Calculations on CrMnCo2 in No. 123 with r²SCAN (remark: metallic, and in good metals electrons carry most of the heat) yield a longitudinal speed of sound of 5.40 km/s, a shear sound velocity of 2.88 km/s, an average sound velocity of 3.22 km/s, a Debye temp. of 419 K and a glass limit of κ_lat of 1.2 W/m-K.